{"formula": "fluorinated monoclinic HfO2(-111) with a surface F density of 18.3 × 10¹⁴ cm⁻²", "case": "surface Hf atom (bonded to 5 F and 2 O, and to O of the adsorbate; 1.0 Å below the adsorbate-free surface's top heavy atom) beside intact adsorbed SiMe3(OMe), θ = 0.76 nm⁻²", "xc": "r2SCAN+rVV10", "remark": "the surface is metastable, as it has a lower form; a bond of the surface opens", "shortest Hf-F bond distance [Å]": 1.97, "length of the longest hafnium–fluorine bond [Å]": 2.24, "shortest Hf-O bond distance [Å]": 2.21, "length of the longest hafnium–oxygen bond [Å]": 2.47, "Hf(surface)-O(adsorbate) bond distance [Å]": 2.15}